First-principles data

Crystal, Space group, System, Method, Remark, Result
Pt2S2ClF3, P1, -, rVV10, -, lowest optical-branch frequency at the BZ center (negative for an imaginary mode) 71.72 1/cm
barium fluorozirconate, Cmme, ε_biax = +1.5% in the (001) plane, PBEsol, without LO-TO splitting, top zone-centre optical mode 547 1/cm